Simulation summary

formula  symmetry  case  functional  remark  result
rhombohedral Sc5Mg2Hf2Ga4B16  #166  -  r2SCAN  -  enthalpy of formation -0.7 eV atom⁻¹
triclinic CsMo6S12  #2  -  r2SCAN  -  shear modulus of elasticity 15 GPa; Young's modulus 39 GPa
trigonal PbZn2Re2TeO14  #163  -  HSE06  -  calculated VBM–CBM gap 3.4 eV
trigonal In2ThN2  #156  -  r2SCAN  -  calculated VBM–CBM gap 0.5 eV
Co2Pt5B2  P-3m1  -  LDA  -  enthalpy of formation 0.0 eV atom⁻¹
SrBeBiH  P63mc  -  r2SCAN  -  theoretical density 6.12 g cm⁻³; energy relative to the most stable decomposition products 85 meV/atom; E_coh 3.06 eV atom⁻¹
orthorhombic BaLa3Ga4  #25  -  r2SCAN+rVV10  -  shear modulus of elasticity 18 GPa; Young's modulus 47 GPa
trigonal MnTiN2  #164  -  r2SCAN  -  maximum on-site magnetic moment 3.64 μB; saturation magnetization 0.00 T; abs(P(E_F)) 0.00 %; energy of the lowest non-ferromagnetic order relative to the ferromagnetic state -98 meV per magnetic atom
rhombohedral Sr2TeS  #166  -  r2SCANh  -  calculated minimum direct band gap 3.24 eV; theoretical density 4.31 g cm⁻³; energy relative to the most stable decomposition products 44 meV/atom
Cs2TiTeS2  Cmcm  -  r2SCAN  -  theoretical density 4.07 g cm⁻³; energy relative to the most stable decomposition products -35 meV/atom; E_coh 3.89 eV atom⁻¹
cubic NbOsIrZn  #216  -  r2SCAN  -  net magnetic moment μ 0.0 μ_B/atom
RbHf4Ta2N9  Cmcm  (001) surface  r2SCAN  -  surface energy per unit area 0.3 J/m^2
orthorhombic scandium monogermanide (ScGe)  #63  (1 0 1) slab  r2SCAN  -  work function φ 4.1 eV
CaRh2B2  Fddd  -  r2SCAN  -  enthalpy of formation -0.7 eV atom⁻¹
tetragonal BaMg8Zn7Si16P32  #81  -  LAK  -  theoretical density 2.79 g cm⁻³; energy relative to the most stable decomposition products 52 meV/atom
monoclinic Bi7Ta3O18  #12  -  r2SCAN  -  enthalpy of formation -2.0 eV atom⁻¹
cubic Laves phase ThMg2  -  -  r2SCAN  -  bulk modulus K 51 GPa
K3HI2  Pnma  -  r2SCAN+rVV10  -  self-trapping energy of the hole polaron 0.61 eV; depth of the in-gap state of the self-trapped hole 1.40 eV
triclinic Na4Ag4GaAl7O16(0 1 1)  #1  -  r2SCAN  may be polar  surface energy per unit area 1.3 J/m^2
cubic Ba3InO  #221  -  r2SCAN  -  theoretical density 5.38 g cm⁻³; energy relative to the most stable decomposition products -24 meV/atom; E_coh 3.67 eV atom⁻¹; electronic density of states at the Fermi level N(E_F) 0.68 per eV per atom
monoclinic LiB4N4(3 0 1)  #12  -  r2SCAN+rVV10  -  surface energy per unit area 0.4 J/m^2
triclinic W3F16  #2  -  r2SCAN+rVV10  -  enthalpy of formation -2.8 eV atom⁻¹
tetragonal Zn3TeS2  #119  -  HSE06  -  net magnetic moment μ 0.0 μ_B/atom
cubic trinickel tellurate (Ni3TeO6)  #206  -  r2SCAN  -  theoretical density 6.22 g cm⁻³; energy relative to the most stable decomposition products 37 meV/atom; E_coh 4.47 eV atom⁻¹